First-principles data

According to HSE06, a pair made of substitutional B on the Ga site and substitutional Mn on the Ga site in wurtzite gallium mononitride in P63mc, #186 (charge +1, spin 3/2, about C1 symmetry, nucleus: Ga with 4 N at 1.93 to 2.01 Å, 3.24 Å from the atom with the most spin) (remark: the isotropic part lacks core polarization) has a ⁶⁹Ga isotropic hyperfine coupling of 21.6 MHz and a dipolar hyperfine coupling T(⁶⁹Ga) (A∥ = A_iso + 2T) of 1.50 MHz.